Computed values

HSE06 on r2SCAN geometries run on amorphous InZnO_x (In/Zn = 5/1), In atom (bonded to 6 O; to 5 O without the defect; 2.87 Å from the defect) at an O vacancy holding one H (charge +1; as H on metal; the missing O was bonded to 4 In; nearest metals In at 2.0 Å, In at 2.3 Å, In at 2.5 Å, In at 2.9 Å and Zn at 3.4 Å) (remark: such values missed their lab check, which had only other elements; a learned potential made the glass) finished: quadrupole coupling C_Q of ¹¹⁵In = -305 MHz
HISS run on interstitial hydrogen near the SiO2/Si(110) heterointerface, 4.4 Å into amorphous SiO2 from interface 1, bonded to 1 O at charge +1 and to 1 Si at charge -1, E_F at the Si VBM, H2 molecule reference (remark: one site in one model; its rebonding leaves an atom further out short of a bond; not checked against measurements) finished: formation energy (charge -1) = 2.15 eV
ωB97X-D3(BJ) run on transition state for the gas-phase protolysis reaction SiCl3NH2 + NH3 → SiCl2(NH2)2 + HCl, on the singlet potential energy surface finished: Si-Cl distance (breaking bond) = 2.97 Å, Si-Cl Mayer bond order (breaking bond) = 0.26, H-N distance (breaking bond) = 1.10 Å, H-N Mayer bond order (breaking bond) = 0.73, Si-N distance (forming bond) = 1.83 Å, Si-N Mayer bond order (forming bond) = 0.89
RPBE//r2SCAN+rVV10 run on Si(111), with one H on each top Si atom, etch step (*Si)3Si• + IF5(g) → (*Si)3SiF + IF4(g) (the dangling bond taking F from IF5), 1.15 nm² cell (remark: r2SCAN+rVV10 missed its lab check on barriers; semilocal DFT tends to lower or remove radicals' barriers) finished: activation barrier (from the adsorbed state) = 0.02 eV, transition-state energy (relative to the separated reactants) = -0.01 eV
ωB97M-V/SMD//B3LYP-D4 with 12 explicit outer waters run on aqueous [Cr(NO3)(OH)(H2O)4]⁺, octahedral, quartet, ligand bound by 1 O; ligand, in any protonation state: nitrate finished: total intrinsic atomic orbital charge on the outer waters = 0.39 e
HSE06 ΔSCF on r2SCAN+rVV10 geometries run on bare m-HfO2(-111) surface, N atom (bonded to 2 C and Zr, and to Hf of the surface; N-C 1.46 to 1.47 Å, N-Zr 2.30 Å, N-surface Hf 2.30 Å) of intact adsorbed ZrCp(NMe2)3, surface coverage 0.76 nm⁻² (remark: not checked against measurements) finished: core-level N 1s binding-energy shift (relative to N bonded to 2 C and Zr in gaseous ZrCp(NMe2)3, a mean over 3 such atoms) = 0.16 eV
r2SCAN-D4/SMD//B3LYP-D4 run on aqueous cleavage of the Hf-O bond of Hf(OH)3-OZr(OH)3 (a cluster model of doped or mixed HfO2) by acid hydrolysis with H3O⁺, hydrolysis in 1 M etchant with 3 extra explicit solvent waters (remark: this method missed its lab check; the change with temperature is unreliable; a lower path may exist; the metal has fewer neighbors than in many solids, so may react far more easily than its film; the metal may hold too few waters; ωB97M-V's barriers on metals are below measured ones; forms with a further bridge, which can be much lower, were left out) finished: log10 of the Eyring rate per bond in s⁻¹ (80 °C, 1 mol/L of etchant) = 4.0, log10 of the Eyring rate per bond in s⁻¹ (160 °C, 1 mol/L of etchant) = 5.3
r2SCAN run on Si3Ge (P-4m2) with a substitutional Be concentration of 7.5×10²⁰/cm³ (6.25% of Ge lattice sites), ordered alloy, periodically repeated neutral dopants, lattice constants fixed at the undoped r2SCAN values, no SOC (remark: the same calculation in HSE06 missed its lab check) finished: calculated change in the band gap on doping (between the host-like band edges) = -0.063 eV
B3LYP-D4/C-PCM run on second transition structure in the reaction where NH3 cleaves the Si–N bond of Si(NHSiH3)3–NH2 (a molecular model of silicon nitride) in water, 3 further explicit waters, etchant at 1 mol/L, associative path; at this point: H transfer finished: Si-N distance (bond to the leaving group) = 1.906 Å, magnitude of the imaginary frequency = 908 cm-1
r2SCAN run on amorphous In-Ga-Zn oxide (In:Ga:Zn = 1:3:6), O atom (bonded to 2 In and 2 Zn; 2.66 Å from the defect) at an O vacancy holding two H (charge 0; as two H on metals; the missing O was bonded to 3 In and 1 Zn; nearest metals Zn at 2.3 Å, In at 2.3 Å, In at 2.4 Å, In at 2.5 Å and In at 3.0 Å) (remark: such values missed their lab check; a learned potential made the glass) finished: quadrupole coupling C_Q of ¹⁷O = 3.23 MHz, field-gradient asymmetry η = 0.29
HSE06 on r2SCAN geometries run on amorphous Ga-Zn oxide (Ga:Zn = 2:1), O atom (bonded to 2 Ga and 1 Zn; 1.56 Å from the defect) at interstitial H (charge -1; as a hydroxyl; nearest metals Ga at 2.3 Å, Zn at 2.4 Å, Ga at 2.5 Å, Ga at 2.5 Å and Zn at 2.7 Å) (remark: such values missed their lab check; a learned potential made the glass; metals trap two of the electrons; includes a lasting rearrangement of the glass; the sign means little, as η is near 1) finished: quadrupole coupling C_Q of ¹⁷O = -3.83 MHz
r2SCAN run on β-Ga2O3, pair made of an O vacancy defect and a N substitutional on O, O sites: CN = 4 to Ga, d_avg = 2.01 Å, and CN = 4 to Ga, d_avg = 2.01 Å, M = 1 μB (q = +2), 0 μB (q = +1), metastable at q = +2 finished: mass-weighted displacement ΔQ between the charge states (+2/+1) = 2.95 amu^½ Å, largest displacement of an atom between the charge states (+2/+1) = 0.28 Å
r2SCAN + Kubo-Greenwood on PBEsol geometries run on Ni30Al45C25 as a non-crystalline solid, prepared by melt quenching, static atoms (remark: this method missed its lab check on glasses; some light atoms bonded to each other; not fully relaxed; a learned potential made the glass) finished: residual resistivity = 254 μΩ cm
HSE06 run on β-Si3N4 in No. 176, pair made of a N vacancy defect and a C substitutional on Si, N site with 3 Si ligands, mean bond length 1.73 Å, net spin moment 1 μB when the charge is +2 and 0 μB when it is +1 (remark: one charge is never the lowest (negative U); such values missed their lab check) finished: effective phonon energy (charge +2, along the +2/+1 configuration coordinate) = 34 meV, relaxation energy (charge +1, from the geometry of charge +2) = 1.72 eV, Huang Rhys factor (charge +1, from the geometry of charge +2) = 34, effective phonon energy (charge +1, along the +2/+1 configuration coordinate) = 47 meV, emission width at 0 K (electron capture at charge +2) = 0.67 eV
PBEsol run on uncovered (110) face of molybdenum, band of the bend of CH bonded to two C and three Mo (mixed with the bend of CH bonded to two C, Mo and Pt; the 2nd highest in wavenumber of 4 such; one mode per cell) at the reacting site after the step Pt(MeCp)Me3 → Pt(MeCp)Me2* + Me*, in-plane cell area of 1.1 nm² (remark: not checked against measurements; other bonds also changed, which the equation doesn't show; the product may have lower forms) finished: infrared intensity (per cell, field normal to the surface) = 1.4 km/mol
HISS run on interstitial hydrogen near the 4H-SiC(0001)/Al2O3 interface, 2.4 Å into the amorphous Al2O3 from interface 2, the C face, (000-1), of 4H-SiC against Al2O3, bonded to 1 O at charge +1, bonded to 2 Al at charge -1, Fermi level at the VBM of 4H-SiC, against H2 molecules (remark: one site in one model; the H stays a proton, with its electrons on the stack's own atoms; not checked against measurements) finished: formation energy (charge 0) = 2.50 eV